{"formula": "Cd-site-doped CdTe (F-43m) with 9.0×10²⁰ Cu atoms per cm³ (6.25% of that sublattice)", "case": "periodically repeated neutral impurity, at the pure host's r2SCAN+rVV10 lattice constants, SOC not included", "xc": "LAK on r²SCAN geometries", "remark": "the same calculation in HSE06 missed its lab check; the mass is rough, as the band is strongly mixed", "optical effective mass of the holes [m_e]": 0.686, "unscreened plasma energy [eV]": 1.35}
{"formula": "Al-site-doped AlP (F-43m) with 3.8×10²⁰ Be atoms per cm³ (1.56% of that sublattice)", "case": "periodically repeated neutral dopants, lattice constants fixed at the undoped r2SCAN values, no SOC", "xc": "HSE06 on r²SCAN geometries", "remark": "this method missed its lab check", "optical effective mass of the holes [m_e]": 0.618, "unscreened plasma energy [eV]": 0.921}
{"formula": "C_P-doped InAlP2 (P-4m2) at 6.25% site fraction, 1.4×10²¹ C/cm³", "case": "neutral dopants arranged periodically in an ordered alloy, fixed undoped r2SCAN cell, without spin-orbit interaction", "xc": "LAK on r²SCAN geometries", "remark": "the same calculation in HSE06 missed its lab check", "optical effective mass of the holes [m_e]": 0.758, "unscreened plasma energy [eV]": 1.57}